Calculations on SrPdP2 in #63 with r2SCAN yield a calculated energy gap of 0.00 eV.

Calculations on Sc3ZnO in #221 with r2SCAN yield a calculated energy gap of 0.00 eV.

With HSE06, we obtain for Li2TeBr6 in #162 a calculated energy gap of 2.89 eV.

Calculations on K3Y2PuSe6 in #12 with HSE06 yield a calculated energy gap of 2.28 eV.

Measurements on RhSe2 (phase not stated) find an optical gap of 0.6 eV (300 K, direct). Calculations on RhSe2 in #58 with HSE06 yield a calculated energy gap of 0.00 eV.

Calculations on VF4 in P21/c with HSE06 yield a calculated energy gap of 4.03 eV.

Calculations on Fe2Si in #164 with HSE06 yield a calculated energy gap of 0.00 eV.

Calculations on Rb3NdAc2S6 in C2/m with HSE06 (remark: 4f levels left out) yield a calculated energy gap of 3.54 eV.

Calculations on CsLiPaTe4 in P21/m with r²SCAN+rVV10 yield a calculated energy gap of 0.00 eV.

With HSE06, we obtain for TlPbRhF6 in #163 a calculated energy gap of 3.88 eV.

With HSE06, we obtain for NdSbTe in #129 (remark: 4f levels left out) a calculated energy gap of 0.00 eV.

Calculations on Mg6BiSb in #38 with r²SCAN+rVV10 yield a calculated energy gap of 0.00 eV.

With HSE06, we obtain for InSbTe2 in #11 a calculated energy gap of 0.00 eV.

Calculations on MgRhSi3 in #44 with r2SCAN yield a calculated energy gap of 0.00 eV.

With HSE06, we obtain for NiPaF6 in #225 a calculated energy gap of 3.28 eV.

Calculations on Sr6YFe(BO3)6 in R-3 with HSE06 yield a calculated energy gap of 3.86 eV.

With r²SCAN+U, we obtain for Ba2La2CoW2O12 in #166 a calculated energy gap of 2.47 eV.

With HSE06, we obtain for Rb2US2Br2 in #139 a calculated energy gap of 2.45 eV.

Calculations on CoAsO4 in #109 with HSE06 yield a calculated energy gap of 3.26 eV.

Calculations on LiYCoF6 in #102 with r²SCAN+U yield a calculated energy gap of 4.09 eV.

With HSE06, we obtain for Tl2ReBr6 in P-1 a calculated energy gap of 2.49 eV.

With GW (G₀W₀@r²SCAN), we obtain for ZnBeGe2N4 in #82 a calculated energy gap of 4.13 eV.

With r2SCAN, we obtain for Ni3Ir in #62 a calculated energy gap of 0.00 eV.

Calculations on RbAg2CrCl8 in P-1 with HSE06 yield a calculated energy gap of 1.40 eV.